DFT results

Calculations on Al(SH)⁻ formation by electron attachment to gas-phase AlH(SH) with loss of a neutral hydrogen atom with ωB97M-V//ωB97X-D3(BJ) (remark: not checked against measurements) yield a thermochemical onset at 0 K of 1.47 eV.
Calculations on the reaction P(NH2)3(g) + e⁻ → P(NH2)2(g) + NH2⁺(g) + 2e⁻ with B2GP-PLYP-D3(BJ)//ωB97X-D3(BJ) (remark: not checked against measurements) yield a thermochemical onset at 0 K of 14.51 eV.
With r²SCAN-D4//ωB97X-D3(BJ), we obtain for the gas-phase dissociative ionization e⁻ + InEtCl → InEt + Cl⁺ + 2 e⁻ (remark: not checked against measurements) a thermochemical onset at 0 K of 16.17 eV.
Calculations on the gas-phase dissociative electron attachment e⁻ + TiCl3(SMe) → TiCl3⁻ + SMe with B2GP-PLYP-D3(BJ)//ωB97X-D3(BJ) (remark: not checked against measurements) yield a thermochemical onset at 0 K of 0.95 eV.
With B2GP-PLYP-D3(BJ)//ωB97X-D3(BJ), we obtain for GeS⁻ formation by electron attachment to gas-phase GeS2 with loss of a neutral sulfur atom (remark: not checked against measurements) a thermochemical onset at 0 K of 2.10 eV.
With B2GP-PLYP-D3(BJ)//ωB97X-D3(BJ), we obtain for the gas-phase dissociative electron attachment e⁻ + GeMe2(SiH3) → GeMe(SiH3)⁻ + CH3 (remark: not checked against measurements) a thermochemical onset at 0 K of 0.99 eV.
Calculations on the process e⁻ + HfCl3(OCH2CF3) → HfCl3 + OCH2CF3⁻ (dissociative attachment, gas phase) with B2GP-PLYP-D3(BJ)//ωB97X-D3(BJ) (remark: not checked against measurements) yield a thermochemical onset at 0 K of 3.01 eV.
With CCSD(T)//ωB97X-D3(BJ), we obtain for O⁺ fragment ion production via e⁻ + RuOCl2 → RuCl2 + O⁺ + 2e⁻ in the gas phase (remark: not checked against measurements; a large triples correction; a ground state's spin is unsure; spin-contaminated) a thermochemical onset at 0 K of 17.87 eV.